Computed values

| compound | symmetry | case | theory | remark | result | experimental value |
|---|---|---|---|---|---|---|
| CoAu2Zn5 | - | slab cut parallel to the (100) plane, slab thickness of about 8 Å, indexed in the ordered cell, Au atoms nearest the surface replaced with Ag | DFT-HSE06 | doubtful | electron work function 4.2 eV | - |
| hexagonal Mg2Cu3P | P63/mmc | (10-10)-oriented surface, film thickness 12.9 Å | DFT-r2SCAN | - | mean distance to the closest neighbouring atom 2.525 Å; film thickness measured between the outermost atomic centers 11.64 Å; closest atom–atom distance 2.335 Å | - |
| Ta4Nb2Si2C7P | P3m1 | far pair | DFT-PBEsol | - | density of states N(E) averaged over approximately EF ± 0.4 eV 0.424 states/eV per atom | - |
| tetragonal AlBAs2 | P-4m2 | (100)-oriented surface, film thickness 5.5 Å | DFT-PBEsol | - | surface formation energy 1.0 J/m2 | - |
| tetragonal PtAu2Zn | I-4m2 | Co-on-Pt substitution, 1 of 8 replaced | DFT-PBEsol | - | density of states N(E) averaged over approximately EF ± 0.4 eV 0.369 states/eV per atom; spin polarization near EF -27.09 %; net spin magnetisation per cell 1.302 Bohr magnetons; maximum site-projected spin moment 1.501 Bohr magnetons | - |
| keatite (SiO2) | P43212 | neutral O vacancy (site 3 of 3), 36-atom cell | DFT-r2SCAN | - | calculated widest DOS gap near the Fermi level EF 5.833 eV; calculated energy of the lowest unoccupied state relative to the highest occupied state 5.833 eV | undoped SiO2 (phase not stated): band gap 8.8 eV |
| La8Ga2Si | P-1 | - | DFT (LDA) | - | density of states N(E) averaged over approximately EF ± 0.4 eV 1.059 states/eV per atom | - |
| triclinic ordered Ga0.2Al0.8P0.2As0.8 | P1 | Sb-on-As substitution (site 4 of 4), 1 of 12 replaced | DFT-r2SCAN | - | a-axis length 4.007 Å; b lattice parameter 5.664 Å; lattice parameter c 10.60 Å; average nearest-neighbor distance at the 4-coordinate dopant site 2.607 Å; atomic volume change ΔΩ/Ω0 1.742 % | - |
| rhombohedral Li2YO6I | R-3 | (11-20)-oriented surface, film thickness 7.7 Å | HISS | doubtful: it includes the strain energy of another functional's geometry | surface formation energy 1.7 J/m2 | - |
| tetragonal SrRhGa | P4/nmm | (101)-oriented surface, film thickness 7.5 Å | DFT (LDA) | doubtful: it includes the strain energy of another functional's geometry | surface formation energy 1.2 J/m2 | - |
| tetragonal AuAg15In4 | P4/mmm | Si-on-In substitution (site 2 of 2), 1 of 8 replaced | DFT-PBEsol | - | density of states N(E) averaged over approximately EF ± 0.4 eV 0.296 states/eV per atom | - |
| orthorhombic Y2Ni3TiGe4 | C222 | Ga-on-Ge substitution (site 1 of 3), 1 of 12 replaced | DFT (LDA) | - | density of states N(E) averaged over approximately EF ± 0.4 eV 0.537 states/eV per atom | - |